TASK gives SrPtO₃ (space group #182) (remark: doubtful) an average electron effective mass of 2.42 m0.

HSE06 gives double perovskite MgLa₂GeO₆ (biaxial ε∥ = -2%, (0001) plane) (remark: doubtful) a reciprocal of the direction-averaged inverse hole effective mass of 1.630 m0.

PBEsol gives Ru₉Pt (space group #187) a crystal density of 13.61 g/cm³, a mean nearest-neighbour (NN) spacing of 2.617 Å, an a of 2.698 Å, a c of 21.39 Å and an average distance from the Pt site to its 12 nearest neighbors of 2.726 Å.

AM05 gives GaAlN2 (space group Cm) a reciprocal of the direction-averaged inverse hole effective mass of 0.594 m0.

r²SCAN+D3(BJ) predicts that BrF5 (space group Cmc21) has an average electron effective mass of 1.94 m0.

MVS gives C₁₀H₁₀O₄Se₂ (space group #2) (with the lattice vectors of C₁₀H₁₀O₄S₂) a reciprocal of the direction-averaged inverse hole effective mass of 1.290 m0.

PBEsol gives Co₆SiSb (space group #123) an atomic volume of 11.1 Å^3/atom.

HSE06 predicts that InGa₂Al₄P₇ (space group #44) has a calculated direct band gap of 2.171 eV.